splitting of Ni(PF3)2* into Ni(PF3)* and PF3* on the Ni2Al3(10-11) surface with aluminum as the outermost layer / RPBE//rev-vdW-DF2 / reaction barrier measured from the adsorbed reactant: 1.17 eV
α-quartz SiO2 [P3221], C on O's site next to a vacancy of O, net spin 0 μB at charge +2 and 1 μB at charge +1 / HISS (remark: an unsure charge correction) / configuration coordinate displacement ΔQ for the +2/+1 transition: 2.35 amu^½ Å / largest atomic displacement between the +2 and +1 charge states: 0.23 Å
amorphous indium-zinc oxide (5:1 In:Zn), mean spectrum of 8 random O atoms, quenched structure 5, no defects, broadening of 1 eV, energy axis shifted so the ZnO peak matches experiment / r²SCAN with half a core hole (remark: not checked against measurements; a learned potential made the glass) / O K-edge XAS peak cross-section (1st of 2 peaks): 1.05 Mb / O K-edge absorption cross section at the 2nd of 2 peaks: 0.77 Mb
gaseous W(CO)2(NO), name: dicarbonyl(nitrosyl)tungsten / G0W0@ωB97X-D3(BJ)//ωB97X-D3(BJ) (remark: not checked against measurements) / electron binding energy of occupied level 1, numbered downward from the highest with degenerate levels taken together: 7.0 eV / electron binding energy of occupied level 2, numbered downward from the highest with degenerate levels taken together: 8.3 eV / electron binding energy of occupied level 3, numbered downward from the highest with degenerate levels taken together: 8.7 eV / electron binding energy of occupied level 4, numbered downward from the highest with degenerate levels taken together: 9.1 eV / electron binding energy of occupied level 5, numbered downward from the highest with degenerate levels taken together: 14.5 eV / electron binding energy of occupied level 6, numbered downward from the highest with degenerate levels taken together: 15.0 eV
H/ZrN(100) with 9.5 H atoms nm⁻² adsorbed on the originally clean surface, removal of one surface atom as NH3(g), 0.84 nm² slab cell / r²SCAN+rVV10 (remark: not checked against measurements; an upper bound) / removal energy at the easiest site found, with any ligands taken from the surface: 3.39 eV
C40 MoSi2, interstitial gold atom, Δμi = 0 for all elements, relative to the elemental phases / DFT-HSE06 (remark: an unsure finite-size correction; a lower state may be missing; not checked against measurements) / defect formation energy at mid-gap: 6.62 eV / stable charge state q at midgap EF: 1 e / defect formation energy at the valence band maximum (q = +1): 6.35 eV / defect formation energy at the valence band maximum (q = -1): 7.17 eV
amorphous gallium-zinc oxide (1:1 Ga:Zn), O atom (bonded to 1 Ga and 2 Zn; 3.23 Å from the defect) at interstitial H (charge +1; as a hydroxyl; nearest metals Ga at 2.4 Å, Ga at 2.5 Å, Ga at 2.6 Å, Zn at 2.9 Å and Zn at 3.1 Å) / DFT-r2SCAN (remark: such values missed their lab check; a learned potential made the glass; includes a lasting rearrangement of the glass) / electric quadrupole coupling constant C_Q of the O-17 nucleus: 4.98 MHz / electric field gradient asymmetry parameter: 0.58
wurtzite ZnO(10-10) hydroxylated to 3.0 terminal and 3.0 bridging OH plus 3.0 adsorbed H2O per nm², surface O atom (bonded to Zn, and to Ti of the adsorbate; accepting an H bond from O; 0.1 Å below the adsorbate-free surface's top heavy atom) beside the adsorbed product of the step O-H* + TiCl4 → O-TiCl3* + HCl, 0.75 nm⁻² coverage / PBEsol ΔSCF on r²SCAN+rVV10 geometries (remark: its lab check passed, but had no case like this; the product may have lower forms) / binding energy Eb of the oxygen 1s level with respect to the vacuum level of the surface without adsorbates (calibrated to one measured line): 535.01 eV / binding energy offset of the oxygen 1s photoemission peak from the substrate's own peak: -0.04 eV
(-111) surface of monoclinic HfO2, originally clean, then dosed with 1.5 HF per nm², recoil ejection of F from the surface, F atom 0.07 Å below the topmost atom, with 1 F-Hf bond to the surface, 8.014 eV recoil along the outward surface normal, 1.31 nm² cell, 0 K, single trajectory / r²SCAN molecular dynamics / F kinetic energy perpendicular to the surface at 6.14 fs: 6.84 eV / F kinetic energy perpendicular to the surface at 12.94 fs: 5.40 eV / F kinetic energy perpendicular to the surface at 19.26 fs: 4.48 eV / F kinetic energy perpendicular to the surface at 27.61 fs: 3.70 eV / F kinetic energy perpendicular to the surface at 36.56 fs: 3.16 eV / F kinetic energy perpendicular to the surface at 45.56 fs: 2.82 eV
2H-AlN, substitutional potassium impurity at the aluminum site, charge +1, spin 3/2, about C3v symmetry, nucleus: N with 3 Al at 1.89 to 1.91 Å and 1 K at 2.33 Å, with the most spin, mean of 3 alike / r²SCAN on HSE06 geometries (remark: a state with opposed spins is lower; the ground state is unsure; in a test radical the isotropic part was over 25% off the all-electron value) / ¹⁴N isotropic hyperfine coupling constant: 15.0 MHz / dipolar hyperfine coupling T of ¹⁴N (A∥ = A_iso + 2T): 12.3 MHz
bixbyite In2O3 [No. 206], defect pair of a vacant oxygen site and a substitutional nitrogen impurity at the oxygen site, spin-polarized, total moment 1 μB at charge state +2 and 0 μB at charge state +1, not the lowest-energy structure but a metastable one at charge state +1 / HISS (remark: one charge is never the lowest (negative U); the host also self-traps holes; such values missed their lab check) / spectral width of the emission at T = 0 K (h⁺ capture, initial q = +1): 0.45 eV
H loss from SiHCl3* to give SiCl3* and H* on the Si-terminated (10-12) facet of TaSi2 already carrying 17.7 Ta adatoms per nm², slab cell with a surface area of 1.53 nm² / harmonic transition-state theory on rev-vdW-DF2 (remark: this method missed its lab check on clean surfaces' barriers; an adsorbed state may be short-lived; it may split as it lands; the layer has a lower arrangement that the search missed; the surface itself rearranges; the path may rise further; only an estimate, as no saddle converged; may be too fast, as any rise to the separated fragments isn't counted) / log10 of the rate constant of the forward reaction in s⁻¹ at 200 °C: 9.2 / log10 of the rate constant of the forward reaction in s⁻¹ at 300 °C: 9.7 / log10 of the rate constant of the forward reaction in s⁻¹ at 400 °C: 10.1
gas-phase dissociative electron attachment e⁻ + Hf(NMe2)3(SMe) → Hf(NMe2)3⁻ + SMe / r²SCAN-D4//ωB97X-D3(BJ) (remark: not checked against measurements) / thermodynamic threshold energy at 0 K: 3.89 eV
amorphous gallium-zinc oxide (1:5 Ga:Zn), O atom (bonded to 1 Ga and 3 Zn; 3.22 Å from the defect) at an O vacancy holding one H (charge +1; as H on metal; the missing O was bonded to 4 Zn; nearest metals Zn at 1.9 Å, Zn at 2.0 Å, Zn at 2.0 Å, Zn at 2.4 Å and Zn at 3.1 Å) / DFT-r2SCAN (remark: not checked against measurements; a learned potential made the glass; without the cell's charged background, about 0.2 eV higher per unit of positive charge; with the core hole its sign may differ) / O 1s binding energy shift without final-state effects, relative to the O average in the defect-free film: 0.13 eV / ΔEB(O 1s, initial state) with respect to the same site in the defect-free cell: -0.13 eV
β-Si3N4(0001) with 6.0 NH2 and 6.0 NH per nm², band of the scissor of NH2 bonded to Hf (mixed with the scissor of NH2 bonded to Hf and Si; 2 modes per cell) at the reacting site after the step N-H* + N-Hf(NH2)3* → (N)2Hf(NH2)2* + NH3 (earlier: HfCl4 binds at N-H and loses Cl as HCl, then NH3 replaces the grafted group's Cl with NH2, releasing HCl (three times)), 1.5 nm² cell / DFT-PBEsol (remark: not checked against measurements; the product may have lower forms; rough, from few k-points) / infrared intensity per cell, sum of the two in-plane polarizations: 12 km/mol
transition state of the gas-phase protolysis InCp + CH3SH → In(CH3S) + CpH, reaction path with 2S+1 = 1 / ωB97X-D3(BJ) / incipient H–C bond distance: 1.48 Å / MBO(H···C) for the bond being formed: 0.37